Calculated properties

Within PBEsol, Ac4O4BrCl3 (space group I4mm) is found to have a static permittivity of 13.9.
Within LDA, BeCs4AsP (space group R3m, No. 160) is found to have a static permittivity of 9.3.